Simulation summary

With r2SCAN+SOC, we obtain for orthorhombic V6CN5 (Amm2) a mean density of states in a window of roughly ±0.4 eV centred on EF of 0.185 states/eV per atom.